{"formula": "YGaF6", "sg": "#225", "xc": "r²SCAN", "remark": "has imaginary modes", "minimum phonon frequency (negative if imaginary) [1/cm]": -31, "highest phonon frequency ω_max [1/cm]": 653}
{"formula": "BaHo2CoO5", "sg": "Pnma", "xc": "r2SCAN+U", "remark": "has imaginary modes", "minimum phonon frequency (negative if imaginary) [1/cm]": -105, "highest phonon frequency ω_max [1/cm]": 619}
{"formula": "Ba2Ta6O15(TeO3)2", "sg": "#12", "xc": "r²SCAN", "remark": "has imaginary modes", "minimum phonon frequency (negative if imaginary) [1/cm]": -43, "highest phonon frequency ω_max [1/cm]": 991, "frequency of the uppermost LO branch as q → 0 [1/cm]": 989}
{"formula": "Ca2ZnO3", "sg": "Immm", "xc": "r²SCAN", "remark": "has imaginary modes", "minimum phonon frequency (negative if imaginary) [1/cm]": -127, "highest phonon frequency ω_max [1/cm]": 593, "frequency of the uppermost LO branch as q → 0 [1/cm]": 593}
{"formula": "SrCoWO6", "sg": "C2", "xc": "r2SCAN+U", "remark": "has imaginary modes", "minimum phonon frequency (negative if imaginary) [1/cm]": -24, "highest phonon frequency ω_max [1/cm]": 803}
{"formula": "AgBi4S7", "sg": "#8", "xc": "r2SCAN+rVV10", "remark": "has imaginary modes", "minimum phonon frequency (negative if imaginary) [1/cm]": -14, "highest phonon frequency ω_max [1/cm]": 298}
{"formula": "dipotassium imidodisulfate (K2NHS2O6)", "sg": "#15", "xc": "r²SCAN", "remark": "has imaginary modes", "minimum phonon frequency (negative if imaginary) [1/cm]": -401, "highest phonon frequency ω_max [1/cm]": 3556, "frequency of the uppermost LO branch as q → 0 [1/cm]": 3556}
{"formula": "AgCuAlF6", "sg": "P-31c", "xc": "r²SCAN", "remark": "has imaginary modes", "minimum phonon frequency (negative if imaginary) [1/cm]": -56, "highest phonon frequency ω_max [1/cm]": 660, "frequency of the uppermost LO branch as q → 0 [1/cm]": 660}
{"formula": "RbCaScBr6", "sg": "#163", "xc": "r2SCAN+rVV10", "remark": "has imaginary modes", "minimum phonon frequency (negative if imaginary) [1/cm]": -11, "highest phonon frequency ω_max [1/cm]": 293}
{"formula": "silver niobium oxide (AgNbO3)", "sg": "#63", "xc": "r²SCAN", "remark": "has imaginary modes", "minimum phonon frequency (negative if imaginary) [1/cm]": -195, "highest phonon frequency ω_max [1/cm]": 889}
{"formula": "calcium molybdate (CaMoO4)", "sg": "#12", "xc": "r²SCAN", "remark": "has imaginary modes", "minimum phonon frequency (negative if imaginary) [1/cm]": -38, "highest phonon frequency ω_max [1/cm]": 997, "frequency of the uppermost LO branch as q → 0 [1/cm]": 997}
{"formula": "Sr3SnSe4", "sg": "#123", "xc": "r2SCAN+rVV10", "remark": "has imaginary modes", "minimum phonon frequency (negative if imaginary) [1/cm]": -78, "highest phonon frequency ω_max [1/cm]": 202, "frequency of the uppermost LO branch as q → 0 [1/cm]": 202}